amorphous In-Ga-O with In:Ga = 1:5, Ga atom (bonded to 4 O; 3.60 Å from the defect) at an O vacancy (charge +2; the missing O was bonded to 1 In and 2 Ga; nearest metals Ga at 2.1 Å, Ga at 2.4 Å, In at 2.5 Å, Ga at 3.6 Å and Ga at 3.6 Å)
functional: LAK on r²SCAN geometries
remark: such values missed their lab check; a learned potential made the glass; includes a lasting rearrangement of the glass
nuclear quadrupole coupling constant C_Q of ⁷¹Ga: -20.7 MHz

amorphous Ga-Zn oxide (Ga:Zn = 5:1), Ga atom (neighbours O at 1.84, 1.89 and 1.92 Å; H at 1.52 Å; nearest metal Zn at 2.87 Å; 1.52 Å from the defect) at an O vacancy holding two H (charge 0; as two H on metals; the missing O was bonded to 3 Ga; nearest metals Ga at 1.9 Å, Ga at 2.1 Å, Ga at 2.6 Å, Ga at 3.0 Å and Ga at 3.4 Å)
functional: HSE06 on r²SCAN geometries
remark: such values missed their lab check; a learned potential made the glass
nuclear quadrupole coupling constant C_Q of ⁷¹Ga: -29.3 MHz
asymmetry ηQ of the quadrupole coupling tensor: 0.52

amorphous Ga₂O₃ (a-Ga₂O₃), Ga atom (bonded to 4 O at 1.81 to 1.88 Å), pristine structure from quench run 6
functional: DFT (r2SCAN)
remark: such values missed their lab check; a learned potential made the glass
nuclear quadrupole coupling constant C_Q of ⁷¹Ga: 13.6 MHz
asymmetry ηQ of the quadrupole coupling tensor: 0.54

amorphous In-Ga-O with In:Ga = 1:2, Ga atom (with a share of the trapped electrons; neighbours O at 1.86, 1.89 and 1.91 Å; nearest metal Ga at 2.67 Å; 1.63 Å from the defect) at an O vacancy (charge 0; the missing O was bonded to 3 Ga; nearest metals Ga at 1.6 Å, Ga at 1.7 Å, Ga at 2.3 Å, Ga at 2.9 Å and Ga at 3.1 Å)
functional: DFT (r2SCAN)
remark: such values missed their lab check; a learned potential made the glass
nuclear quadrupole coupling constant C_Q of ⁷¹Ga: -11.3 MHz
asymmetry ηQ of the quadrupole coupling tensor: 0.54

amorphous Ga-Zn oxide (Ga:Zn = 2:1), Ga atom (bonded to 4 O; 3.30 Å from the defect) at an O vacancy (charge +2; the missing O was bonded to 3 Ga; nearest metals Ga at 2.7 Å, Ga at 2.7 Å, Ga at 3.3 Å, Zn at 3.3 Å and Ga at 3.3 Å)
functional: DFT (r2SCAN)
remark: such values missed their lab check; a learned potential made the glass
nuclear quadrupole coupling constant C_Q of ⁷¹Ga: -19.8 MHz
asymmetry ηQ of the quadrupole coupling tensor: 0.77